First-principles data

Ca2Bi2Te5 (space group P-3m1) by r²SCAN+rVV10 => bulk modulus 32 GPa
HfIr2B2 (space group Cc) by DFT (r2SCAN) => bulk modulus 277 GPa
LiBaN (space group P4/nmm) by r²SCAN+rVV10 => bulk modulus 43 GPa
Ti3Ru3As2P (space group P-62m) by r²SCAN+rVV10 => bulk modulus 221 GPa
Tl5VO5 (space group P1), NSP calculation by r²SCAN+rVV10 => bulk modulus 30 GPa
Tl2PbVO4 (space group P21/m) by r²SCAN+U => bulk modulus 21 GPa
TaO(AsO4) (space group P4/n) by DFT (r2SCAN) => bulk modulus 76 GPa
CuCd2AlTe4 (space group I-42m) by r²SCAN+rVV10 => bulk modulus 50 GPa
NaCuO2 (space group Pnnm) by DFT (r2SCAN) => bulk modulus 74 GPa
Pt2TiO6 (space group Pnn2) by DFT (r2SCAN) => bulk modulus 222 GPa
BaTeF6 (space group P21) by r²SCAN+rVV10 => bulk modulus 50 GPa
CaAl2C2 (space group P-3m1) by DFT (r2SCAN) => bulk modulus 132 GPa
ordered WSe0.8S1.2 (space group R3m) by r²SCAN+D4 => bulk modulus 54 GPa
Bi4Ni2O9 (space group P21/c) by r²SCAN+U => bulk modulus 114 GPa
PtSnO4 (space group P2/m), NSP calculation by DFT (r2SCAN) => bulk modulus 214 GPa
NaLiCaMgP2 (space group P3m1) by DFT (r2SCAN) => bulk modulus 52 GPa